Simulation summary

When LaMgNi2Ga2 (space group P-3m1) (at 6 GPa) is calculated with DFT-HSE06, the DOS near EF (about ±0.2 eV) is 0.443 states/eV per atom.
We ran DFT (LDA) on rhombohedral In₂S₂Te (space group R3m) and found that its DOS near EF (about ±0.2 eV) is 0.267 states/eV per atom.
We ran DFT-PBEsol on rhombohedral B₃AlP₂As₂ (space group R3m) and found that its DOS near EF (about ±0.2 eV) is 0.198 states/eV per atom, its polycrystalline shear modulus in the Voigt-Reuss-Hill approximation is 58.15 GPa, its E_Hill is 150.3 GPa, its elastic constant C11 is 218.0 GPa, its elastic constant C12 is 38.42 GPa and its elastic constant C13 is 74.64 GPa.
We ran LAK on BaPdGeSi2 (space group I4mm) and found that its DOS near EF (about ±0.2 eV) is 0.372 states/eV per atom.
We ran HISS on tetragonal ZrNiCuSi₂ (space group I4̄m2) (uniaxial strain ∥ [100]: +2.4%) and found that its DOS near EF (about ±0.2 eV) is 0.189 states/eV per atom, its E_strained − E_unstrained is 5.196 meV per atom and its σ_uniaxial (tensile > 0) is 5.210 GPa.
We ran DFT (LDA) on orthorhombic PtBiTe (space group Pmn2₁) (uniaxial strain ∥ [001]: +2.4%) and found that its DOS near EF (about ±0.2 eV) is 0.540 states/eV per atom.
When monoclinic Hf₂TiSSe₅ (space group Cm) (external pressure of 6 GPa) is calculated with r2SCAN+D3(BJ)-ATM, the DOS near EF (about ±0.2 eV) is 0.107 states/eV per atom.
When YAu3B2 (space group P6/mmm) (on the lattice of YIr3B2) is calculated with r2SCAN+SOC, the DOS near EF (about ±0.2 eV) is 0.445 states/eV per atom.
When WNbS3Te (space group P3m1) is calculated with DFT (LDA), the DOS near EF (about ±0.2 eV) is 0.498 states/eV per atom.
We ran rMS-RPBEl on NbAuLi (space group Cmme) (on the lattice of NbAuAg) and found that its DOS near EF (about ±0.2 eV) is 0.468 states/eV per atom.
When Ti6InGa (space group P-6m2) is calculated with DFT-HSE06, the DOS near EF (about ±0.2 eV) is 0.373 states/eV per atom.
When gamma-molybdenum monocarbide (space group P6̄m2) (-2% isotropic strain within the (0001) plane) is calculated with DFT-HSE06, the DOS near EF (about ±0.2 eV) is 0.148 states/eV per atom, the E_strained − E_unstrained is 23.66 meV per atom and the avg. in-plane stress (+ = tension) is -19.42 GPa.
We ran DFT (LDA) on AuCuSb (space group F-43m) and found that its DOS near EF (about ±0.2 eV) is 0.325 states/eV per atom and its average electron speed at the Fermi level is 9.726 10⁵ m/s.
When tetragonal Al₂Y (space group I4/mmm) (at the lattice parameters of Mg₂Y) is calculated with optB88-vdW, the DOS near EF (about ±0.2 eV) is 0.923 states/eV per atom and the average electron speed at the Fermi level is 4.898 10⁵ m/s.
When cubic MnPd₂Cu (space group Fm3̄m) is calculated with DFT-r2SCAN, the DOS near EF (about ±0.2 eV) is 0.204 states/eV per atom, the average electron speed at the Fermi level is 8.634 10⁵ m/s, the spin polarisation of the electronic states near the Fermi level is -5.42 % and the highest spin magnetic moment among all atomic sites is 4.219 μB.
We ran r2SCAN+SOC on orthorhombic ordered CdSnS₀.₅SeTe₀.₅ (space group Pmm2) (at the lattice parameters of Sn₂Pb₂SSe₂Te) and found that its DOS near EF (about ±0.2 eV) is 0.194 states/eV per atom.
We ran DFT-r2SCAN on tetragonal LaSc₂Zn (space group P4mm) and found that its DOS near EF (about ±0.2 eV) is 1.385 states/eV per atom, its average electron speed at the Fermi level is 1.841 10⁵ m/s, its Drude plasma energy ħω_p averaged over directions is 2.680 eV, its bare in-plane plasma frequency ωp,ab is 2.883 eV, its Drude plasma energy ħω_p along the c axis is 2.219 eV and its bulk resistivity × MFP, directional mean is 17.39 10⁻¹⁶ Ω m².
When hexagonal Mo₂CuC (space group P6₃/mmc) (at the lattice parameters of Nb₂CuC) is calculated with r2SCAN+SOC, the DOS near EF (about ±0.2 eV) is 0.548 states/eV per atom.
We ran HISS+SOC on LaCuZnGe2 (space group I-4m2) and found that its DOS near EF (about ±0.2 eV) is 0.248 states/eV per atom.
When WP2 (space group Cmc21) (+2.25% shear strain between [010] and [100]) is calculated with DFT-r2SCAN, the DOS near EF (about ±0.2 eV) is 0.166 states/eV per atom, the Drude plasma energy ħω_p averaged over directions is 2.351 eV, the bulk resistivity × MFP, directional mean is 41.86 10⁻¹⁶ Ω m², the E_strained − E_unstrained is 3.193 meV per atom and the tangential stress is 3.072 GPa.
When Ti4LiCu (space group Cmmm) (on the lattice of Zr4LiCu) is calculated with SCAN+rVV10, the DOS near EF (about ±0.2 eV) is 0.867 states/eV per atom.
When rhombohedral NbBSe (space group R3̄m) (uniaxial strain ∥ [11̄00]: +1.5%) is calculated with HISS+SOC, the DOS near EF (about ±0.2 eV) is 0.152 states/eV per atom.
When Zr2PdZn3In2 (space group P-4m2) is calculated with SCAN+rVV10, the DOS near EF (about ±0.2 eV) is 0.404 states/eV per atom.
When B2 CoFe is calculated with DFT-r2SCAN, the DOS near EF (about ±0.2 eV) is 0.342 states/eV per atom, the average electron speed at the Fermi level is 6.661 10⁵ m/s, the spin polarisation of the electronic states near the Fermi level is -25.07 % and the highest spin magnetic moment among all atomic sites is 3.102 μB. Experimentally, it has an ordered moment of 2.9 μB (for Fe).